{"formula": "cleavage of the SiF2-Si backbond by NH2O⁻ in water on an edge of the H-capped Si10 cage model of Si(100)", "case": "3 further explicit waters, etchant at 1 mol/L, associative path", "xc": "ωB97M-V/SMD//B3LYP-D4", "remark": "this method missed its lab check; no saddle was found, so a constrained structure stands in for it", "electronic energy of the first transition state relative to the separated reactants (Si-O forms) [kJ/mol]": -36.2, "electronic energy of the fourth transition state relative to the separated reactants (Si-Si breaks) [kJ/mol]": -122.1}
{"formula": "C1 Ta2", "sg": "P-3m1", "case": "V_C–N complex, N next to 6 Ta", "xc": "r2SCAN", "Bader charge of N [e]": -1.79, "Bader volume of N [Å³]": 10.2}
{"formula": "Mo1 Si2", "sg": "I4/mmm", "case": "substitutional Y impurity at the Si site (Y_Si)", "xc": "r2SCAN", "Bader charge of Y [e]": 1.39, "magnetic moment of Y [μB]": 0, "relaxation volume [Å³]": 16.3, "shortest Y-Mo distance [Å]": 2.70, "shortest Y-Si distance [Å]": 2.73}
{"formula": "amorphous In-Ga-Zn oxide (In:Ga:Zn = 1:1:2)", "case": "O atom (neighbours Ga at 1.88 Å (which has 4 O), Zn at 1.94 Å (4 O), Zn at 2.03 Å (5 O), In at 2.26 Å (5 O)), defect-free, quenched sample 6, 1 eV broadening, energy scale calibrated to ZnO's measured peak", "xc": "r2SCAN with a full core hole", "remark": "not checked against measurements; a learned potential made the glass", "peak cross-section of the O K-edge absorption (1st of 4 peaks) [Mb]": 1.06, "peak cross-section of the O K-edge absorption (2nd of 4 peaks) [Mb]": 0.88, "peak cross-section of the O K-edge absorption (3rd of 4 peaks) [Mb]": 0.89, "peak cross-section of the O K-edge absorption (4th of 4 peaks) [Mb]": 0.58}
{"formula": "Rh1 Si1", "sg": "Pnma", "case": "Cl in an interstitial position (Cl_i), another low site, Cl takes a site of Si and pushes that atom out, Cl next to 6 Rh and 1 Si, host Si displaced off the lattice sites, 0.48 Å from the nearest ideal Si site", "xc": "r2SCAN", "vibrational energy ħω of Cl in the fixed host (lowest of three modes) [meV]": 27, "vibrational energy ħω of Cl in the fixed host (middle of three modes) [meV]": 36, "vibrational energy ħω of Cl in the fixed host (highest of three modes) [meV]": 42}
{"formula": "the aqueous cleavage of the Si-N bond of Si(NH2)(OH)2-N(SiH3)2 (a cluster model of silicon nitride) by H2PO4⁻", "case": "3 further explicit waters, etchant at 1 mol/L, associative path", "xc": "LC-ωPBE-D3(BJ)/SMD//B3LYP-D4", "remark": "this method missed its lab check", "Gibbs energy of the product complex relative to the separated reactants (25 °C) [kJ/mol]": -15.0}
{"formula": "antiparallel CdI2-type PbCl2 bilayer, sliding path from AbC AcB stacking to AbC BaC stacking", "case": "sites lettered from the bottom, anions in capitals", "xc": "LDA", "remark": "the same calculation in r2SCAN+rVV10 missed its lab check", "width of a shear domain wall (Frenkel-Kontorova model) [nm]": 1.77}
{"formula": "MoOCl3 + BCl3 → Mo(BCl2O)Cl4 addition transition state in the gas phase", "case": "doublet path, step 2 of 2", "xc": "ωB97X-D3(BJ)", "B-Cl distance (bond that the reaction breaks) [Å]": 2.28, "B-Cl Mayer bond order (bond that the reaction breaks)": 0.39, "Mo-Cl distance (bond that the reaction forms) [Å]": 2.42, "Mo-Cl Mayer bond order (bond that the reaction forms)": 0.80, "B-O distance (bond that the reaction forms) [Å]": 1.45, "B-O Mayer bond order (bond that the reaction forms)": 0.91}
{"formula": "amorphous phase of CaMgSi2O6", "case": "reaction Si-O + NH3 → Si-NH2 + H-O of one molecule with one Si-O bond, at one 1.65 Å bond picked for a low product, with the attacked Si bonded to 4 O, and the leaving O to 1 Si and 2 Mg at angles of 113° and 125° to the bond", "xc": "PBE0-D3(BJ) on r2SCAN+rVV10 geometries", "remark": "barely checked against measurements; a learned potential made the glass; probably about 0.2 eV too low, to judge by coupled cluster on molecules; the search is unsure in glasses with a metal", "transition-state energy (relative to the free gas and the empty glass) [eV]": 2.12}
{"formula": "InF3 surface with (01-12) orientation", "case": "reaction In* + PEt3(g) → In(PEt3)* at a top In atom (originally bonded to 6 F), 1.17 nm² cell", "xc": "ωB97M-V//r2SCAN+rVV10", "remark": "not checked against measurements", "reaction energy of the ligand's uptake [eV]": -1.59}
{"formula": "near-interface trivalent germanium (two Ge back bonds, one O back bond), HfO2 on Ge(001)", "case": "0.4 Å into the Ge from interface 2, the lower (001) face of Ge against HfO2, total charge 0, reaction: Ge-H + H′2 → Ge-H′ + HH′", "xc": "HISS", "remark": "one path at one site in one model; an end point may not be fully relaxed; the climb out of an intermediate well exceeds this barrier; more than one step, with one saddle converged; not checked against measurements", "reverse barrier [eV]": 0.68}
{"formula": "fluorinated monoclinic HfO2(001), with 7.6 bridging F per nm²", "case": "recoil ejection of O from the surface, kick 50° from the outward normal at a random open azimuth to the O atom, which has 2 O-Hf bonds to the surface and lies 0.21 Å below the highest atom, 1.06 nm² cell at 0 K, one trajectory after a recoil of 16.74 eV", "xc": "r2SCAN molecular dynamics", "rise of the O (at 5.84 fs) [Å]": 0.52, "rise of the O (at 12.24 fs) [Å]": 1.03, "rise of the O (at 20.28 fs) [Å]": 1.52, "rise of the O (at 32.16 fs) [Å]": 2.03, "rise of the O (at 47.57 fs) [Å]": 2.53, "rise of the O (at 63.66 fs) [Å]": 3.01}
{"formula": "amorphous Si36O75H6 cell representing SiO2 with one OH per six silicon atoms", "case": "reaction Si-O + HBr → Si-Br + H-O of one molecule with one Si-O bond, at one 1.61 Å bond picked as typical, with the attacked Si bonded to 4 O, and the leaving O to 2 Si at an angle of 170° to the bond", "xc": "PBE0-D3(BJ) on r2SCAN+rVV10 geometries", "remark": "the glass is a bond-switching model; the attacked bond doesn't fully break; a higher saddle may lie on the way", "computed gap of the cell at Γ (at the transition state) [eV]": 5.69}
{"formula": "RuCl4 adsorbed on Ru/Si-terminated CsCl-type RuSi(110) precovered with 4.1 I per nm²", "case": "0.97 nm² cell", "xc": "rev-vdW-DF2", "remark": "this method missed its lab check on clean surfaces; the layer rearranges into a higher form than its reference, and a lower one may exist; an adsorbed state may be short-lived", "adsorption energy (negative if bound) [eV]": -2.89, "change in adsorption energy from the clean surface (positive if weaker) [eV]": 1.46}
{"formula": "the first transition state in the aqueous cleavage of the Si-O bond of Si(NH2)2(OH)-OSiH3 (a cluster model of silicon oxynitride) by HF with HCl", "case": "3 further explicit waters, etchant at 1 mol/L, its parts already together, associative path; at this point: Si-F forms and H transfer", "xc": "ωB97M-V/SMD//B3LYP-D4", "Si-O Wiberg bond order (bond to the leaving group)": 0.72, "intrinsic atomic orbital charge on the central Si [e]": 1.86, "intrinsic atomic orbital charge on the leaving O [e]": -1.01, "Si-F Wiberg bond order (forming bond)": 0.15}
{"formula": "amorphous In-Ga-Zn-O (In:Ga:Zn = 2:3:1)", "case": "O atom (bonded to 1 In, 2 Ga and 1 Zn; 3.55 Å from the defect) at interstitial H (charge +1; as a hydroxyl; nearest metals Ga at 2.3 Å, Zn at 2.5 Å, In at 2.6 Å, Ga at 3.0 Å and In at 3.2 Å)", "xc": "LAK on r2SCAN geometries", "remark": "such values missed their lab check; a learned potential made the glass", "quadrupole coupling C_Q of ¹⁷O [MHz]": 3.56}
{"formula": "NH2/NH-terminated amorphous Si3N4 (4.3 NH2/nm², 4.3 NH/nm²)", "case": "band of the symmetric N-H stretch of weakly hydrogen-bonded NH2 bonded to Si (one mode per cell) at the reacting site before the step N-H* + SiMe3(NMe2) → N-SiMe3* + HNMe2, 1.2 nm² cell", "xc": "r2SCAN+rVV10", "remark": "one small patch, and a learned potential made the glass", "mean length of the stretching bonds [Å]": 1.017, "Cartesian force constant between the bond's two atoms (along the bond) [eV/Å²]": 39.7, "hydrogen-bond length from H to N [Å]": 2.34}
{"formula": "hydroxylated (101) face of α-cristobalite SiO2 with 4.9 OH nm⁻² present as single silanols", "case": "band of the antisymmetric deformation of CH3 bonded to Si (6 modes per cell) at the reacting site before the step O-SiMe3* + GaMe3 → O-GaMe2* + SiMe4 (earlier: SiMe3(NMe2) binds at O-H and loses NMe2 as HNMe2), 1.6 nm² cell", "xc": "r2SCAN+rVV10", "remark": "such values missed their lab check in r2SCAN+rVV10", "harmonic wavenumber of the band's lowest mode [cm-1]": 1434, "harmonic wavenumber of the band's highest mode [cm-1]": 1465, "harmonic wavenumber (as seen by a field normal to the surface) [cm-1]": 1460, "harmonic wavenumber (as seen by a field parallel to the surface) [cm-1]": 1449}
{"formula": "aqueous conversion of [Ce(C4H4O4)(H2O)8]⁺ (capped square antiprismatic, doublet, ligand bound by 1 carboxyl O) to [Ce(C4H4O4)(H2O)6]⁺ (dodecahedral, doublet, ligand bound by 2 carboxyl O)", "case": "balanced by liquid water; ligand, in any protonation state: succinate", "xc": "ωB97M-V/SMD//B3LYP-D4 with no outer waters", "remark": "not checked against measurements", "standard Gibbs energy change at 25 °C [kJ/mol]": -1.0}
{"formula": "C replacing Si at the (101) twin boundary in C54-phase TiSi2", "case": "substituting for Si 2.1 Å from the boundary plane, one solute atom per 0.80 nm², with a the shortest axis and c the longest", "xc": "r2SCAN", "remark": "not checked against measurements", "segregation energy from its most stable form, off the lattice sites beside an empty Si site, in bulk TiSi2 (negative if bound) [eV]": 0.08}
{"formula": "Si(100)(2×1) with two Cl atoms per dimer (one on each Si)", "case": "etch step (*Si)2(*SiCl)SnCl → the surface without it + SnCl2(g) (SnCl2 leaving, with its neighbour's Cl; Sn in place of the reacting Si atom), 1.18 nm² cell", "xc": "r2SCAN+rVV10", "remark": "this method missed its lab check on desorption; for the first to leave a perfect terrace; other bonds change too", "reaction energy (to the separated products) [eV]": 4.59, "desorption energy of the gaseous product [eV]": 0.68}
{"formula": "amorphous Al2O3 on amorphous InGaZnO4", "case": "Al atom (bonded to 3 O at 1.78 to 1.79 Å and 2 F at 1.88 to 1.92 Å; bonded to the added F; 3.6 Å into the amorphous Al2O3 from the interface) at an O vacancy with added 2 F (charge 0; 2.3 Å into the amorphous Al2O3 from the interface) in a stack", "xc": "PBEsol ΔSCF on HSE06 geometries", "remark": "atoms' shifts narrowly missed their lab check; one small model of the interface; the frozen core made Al's shifts 12% off in test molecules", "core-level Al 2p binding-energy shift (relative to the mean line inside the amorphous Al2O3 without the defect) [eV]": 0.54, "initial-state part of the Al 2p shift (relative to the mean line inside the amorphous Al2O3 without the defect) [eV]": 0.38, "final-state (screening) part of the Al 2p shift (relative to the mean line inside the amorphous Al2O3 without the defect) [eV]": 0.16}
{"formula": "amorphous In-Zn oxide (In:Zn = 5:1)", "case": "In atom (bonded to 6 O and 1 H; to 6 O without the defect; 2.06 Å from the defect) at an O vacancy holding one H (charge +1; as H on metal; the missing O was bonded to 3 In and 1 Zn; nearest metals In at 1.8 Å, In at 2.0 Å, Zn at 2.2 Å, In at 2.4 Å and In at 3.4 Å)", "xc": "r2SCAN", "remark": "such values missed their lab check, which had only other elements; a learned potential made the glass; includes a lasting rearrangement of the glass; the sign means little, as η is near 1", "quadrupole coupling C_Q of ¹¹⁵In [MHz]": -225, "field-gradient asymmetry η": 0.96}
{"formula": "free-standing GeO2 in the rutile structure (P42/mnm, (100) slab, thickness = 6 cation layers)", "case": "2×2 cell, with 3 H2O taken up on each face per 51 Å² cell", "xc": "one-shot HSE06 on r2SCAN+rVV10 orbitals and geometries", "remark": "the same calculation in r2SCAN+rVV10 missed its lab check", "surface energy (mean of both faces, relative to the crystal and free H2O at 0 K) [J/m²]": 0.2, "energy change from the bare film (per H2O taken up, negative if favorable) [eV]": -0.920}